Computed values

HfO2 in No. 137, (100) surface plane, 7.1-Å-thick slab by PBE → valence band maximum below the vacuum level 5.74 eV
1T-HfS2 in No. 164, two-dimensional crystal, 3-layer by LDA → valence band maximum below the vacuum level 6.47 eV
beta-GaInO3, (100) surface plane, 12.7-Å-thick slab by PBEsol → valence band maximum below the vacuum level 6.74 eV
ClCsITl in No. 99, (110) surface plane, 10.3-Å-thick slab by WC → valence band maximum below the vacuum level 5.02 eV
SnO in Pmn21, sheet, 2 layers by PBE+D3(BJ) → valence band maximum below the vacuum level 5.13 eV [lab value: SnO (P4/nmm): ionisation energy = 4.65 eV (film, p-type, measured in air, photoelectron spectroscopy in air)]
MoS3SeW in No. 8, two-dimensional crystal, 1L nanosheet by rev-vdW-DF2 (remark: doubtful) → valence band maximum below the vacuum level 6.08 eV
Pb3Se2Te in No. 11, (010) surface plane, 6.6-Å-thick slab by PBEsol → valence band maximum below the vacuum level 4.57 eV
BiSb3Se3Te3 in No. 8, two-dimensional crystal, 1L nanosheet by r²SCAN (remark: doubtful) → valence band maximum below the vacuum level 5.67 eV
AgAuIn2O4 in No. 187, (11-20) surface plane, 6.6-Å-thick slab by r²SCAN → valence band maximum below the vacuum level 4.68 eV
NNaO2 in No. 44, (010) surface plane, 13.6-Å-thick slab by LAK → valence band maximum below the vacuum level 6.68 eV
ordered InTe0.5Se0.5 in No. 160, two-dimensional crystal, 2-layer by PBE+D3(BJ) (remark: doubtful) → valence band maximum below the vacuum level 5.06 eV
W3Se5S, sheet by HSE06 (remark: doubtful) → valence band maximum below the vacuum level 5.71 eV